Computed values

r2SCAN meta-GGA predicts that zinc chromium selenide (ZnCrSe2) [P3m1] has a density of 5.33 g/cm³, an energy above competing phases of 164 meV/atom, a cohesive energy of 3.13 eV/atom and a states at Fermi level of 0.59 per eV per atom.
HSE06 hybrid DFT predicts that Hg3PtO2Br2 [C2/c] has a calculated band gap of 1.58 eV.
r2SCAN+U predicts that Li4Mo5O10 [P-1] (remark: the magnetic order is undecided) has a magnetic moment of 0.11 μB/atom.
r2SCAN meta-GGA predicts that potassium copper oxide (K4CuO4) [I-42m] has a largest atomic moment of 1.01 μB, a magnetisation of 0.00 T and a lead of parallel spins over the best other order of -1 meV per magnetic atom.
DFT (PBE) gives nickel beryllium boride (NiBe2B2) [P4/mbm] a bulk modulus of 192 GPa.
r2SCAN meta-GGA gives aluminum rhenium oxide (AlReO4) [P2/c] a bulk modulus of 260 GPa.
HSE06 hybrid DFT predicts that Sr2SbI3 [C2/m] has a calculated band gap of 1.31 eV.
r2SCAN meta-GGA predicts that MgCd4TeSe4 [I-4] has a formation energy of -0.86 eV/atom.